We ran PBEsol on the (10-11) rhombohedral Mo3N2 surface (R-3c) (t_film = 6.2 Å) and found that its work function φ is 4.18 eV.